Computed values

Q: What does DFT-HSE06 give for lithium incorporated on the vanadium sublattice (Li_{V}) in tetragonal zircon BVO (1 out of 6)?
A: The a-axis length is 7.099 Å, the cell parameter along the c axis is 6.613 Å, the mean dopant–neighbour distance over the 4 closest atoms is 2.089 Å and the relative variation of the volume per atom is -2.693 %.

Task: estimate the DFT-r2SCAN result for Sb substituting for Ge in La2Rh3Ge (P63/mmc) (1 in 6).
Answer: electronic density of states near the Fermi level (within about 0.4 eV) 0.646 states/eV per atom

Q: What does SCAN+rVV10 give for the (010) surface of Ag2TlAsS4 (I222, #23) (slab thickness = 10.2 Å)?
A: The ionization potential (IP) is 5.43 eV.

Task: estimate the DFT (LDA) result for the (001) surface of B20 nickel monosilicide (slab thickness = 6.7 Å).
Answer: electronic density of states near the Fermi level (within about 0.2 eV) 0.376 states/eV per atom

Q: What does PET-OMat-S (machine-learned potential) give for a neutral titanium vacancy (VTi) (site 3 of 5) in Ti5Pt4NiGe5 (Cm, #8) (45-atom supercell, elemental reference states)?
A: The defect formation energy is 3.76 eV.

Q: What does rev-vdW-DF2 give for In5SbTe9 (P31m, #157) (remark: doubtful)?
A: The Sb2Te3–In2Te3 mixing energy (P-3m1 endmembers as reference) is -10.31 meV per atom.

Task: estimate the DFT-r2SCAN result for the (100) surface of Pt8PdCu2 (C2/m) (13.4 Å film).
Answer: electronic density of states near the Fermi level (within about 0.2 eV) 1.271 states/eV per atom

Q: What does r2SCAN+SOC give for the (010) surface of Zr2TiC2 (C2/m, #12) (slab thickness = 7.0 Å)?
A: The electronic density of states near the Fermi level (within about 0.2 eV) is 0.512 states/eV per atom.

Q: What does PBEsol+DMFT give for copper incorporated on the ruthenium sublattice (CuRu) in RuIr3Co3 (P63/m, #176) (1 out of 4)?
A: The max. long-lived d moment (PM state) is 0.481 μB and the largest equal-time local magnetic moment of any d shell is 1.568 μB.

Q: What does DFT-r2SCAN give for K2MnI3Cl3 (Fmm2, #42)?
A: The theoretical band gap is 0.00 eV.

Q: What does N12 give for the (110) surface of InCu3O2 (Cmce) (4.6 Å film) (remark: doubtful: it includes the strain energy of another functional's geometry)?
A: The surface energy γ is 0.32 J/m^2.

Task: estimate the N12 result for Co2AlSi (P21, #4).
Answer: net spin moment 0.20 μ_B/atom

Task: estimate the HISS result for a (010) thin film of Ca2AlSi (with a thickness of about 11 Å, orientation given in the ordered crystal's own axes).
Answer: workfunction 3.40 eV

Q: What does HSE12s give for the (10-11) surface of Au4Zn (R-3m, #166) (slab thickness = 10.0 Å) (remark: doubtful: it includes the strain energy of another functional's geometry)?
A: The surface energy γ is 0.91 J/m^2.

Task: estimate the r2SCAN+rVV10 result for zinc incorporated on the copper sublattice (ZnCu) (next to 12 Co, 3 Cu and 1 Nb) in TiNbCo8Cu2 (Cm, #8) (1 out of 6) (remark: doubtful).
Answer: electronic density of states near the Fermi level (within about 0.4 eV) 0.958 states/eV per atom, near-EF spin polarization -43.78 %, net spin magnetic moment per cell 34.93 μB and largest single-site spin moment (m_max) 1.930 μB

Q: What does SevenNet-l3i5 (machine-learned potential) give for Ta substituting for Cu in Ba2CuO3 (Immm) (1 in 5)?
A: The energy of substitution is -3.66 eV.

Q: What does DFT-PBEsol give for the (110) surface of Fr2TeS2 (Cmc21, #36) (slab thickness = 6.4 Å)?
A: The theoretical Eg (direct) is 1.692 eV.

Task: estimate the DFT-HSE06 result for the (100) surface of Y2Cu2O5 (C2/m) (22.9 Å film).
Answer: theoretical band gap 0.00 eV

Task: estimate the DFT (LDA) result for the (100) surface of Cd4AsSe2I (I-42m, #121) (slab thickness = 15.6 Å).
Answer: theoretical band gap 0.76 eV

Task: estimate the MACE-MPA-0 (machine-learned potential) result for the (100) surface of Mo3IrPt2 (P2/m) (4.9 Å film).
Answer: surface energy γ 2.14 J/m^2

Task: estimate the DFT-r2SCAN result for tungsten incorporated on the aluminum sublattice (WAl) in manganese aluminum (Pm-3m, #221) (W doping level: 25%) (remark: doubtful: the run may have ended in a false, metastable or unconverged electronic or spin state).
Answer: electronic density of states near the Fermi level (within about 0.4 eV) 0.636 states/eV per atom, near-EF spin polarization -77.71 %, net spin magnetic moment per cell 5 μB and largest single-site spin moment (m_max) 1.461 μB

Task: estimate the HSEsol result for antimony incorporated on the tellurium sublattice (SbTe) (next to 5 Pb and 1 Sn) in Pb3Sn2HgTe6 (Pm, #6) (1 out of 12) (remark: doubtful: the cells may differ in a second way, such as a distortion that only some of them made, so their differences needn't come from the stated change).
Answer: electronic density of states near the Fermi level (within about 0.4 eV) 0.274 states/eV per atom

Q: What does DFT-PBEsol give for the (110) surface of TiMnRh2 (P4/mmm) (6.5 Å film)?
A: The electronic density of states near the Fermi level (within about 0.2 eV) is 0.782 states/eV per atom and the largest single-site spin moment (m_max) is 3.899 μB.

Q: What does rMS-RPBEl give for the (010) surface of VWAsP (Pmn21, #31) (slab thickness = 11.4 Å)?
A: The theoretical band gap is 0.00 eV.